First-principles data

When an isolated slab with 5 metal-atom layers built from bulk non-polar Pbcn HfO2 in the (111) orientation (indexed with a = 4.9 Å, b = 5.7 Å, c = 5.2 Å, 2 × (O → 2 F) per 48 Å² surface cell on each side) is calculated with r²SCAN+rVV10 (remark: the same calculation in HSE06 missed its lab check; the k-mesh can miss a band edge), the ionisation potential from the bulk valence band maximum averaged over the two faces is 9.19 eV.